Calculated properties

When LuCuS2 (P3m1) is calculated with r²SCAN, the volumetric mass density is 6.49 g/cm³, the energy relative to competing phases is -19 meV per atom and the cohesion energy is 5.09 eV/atom.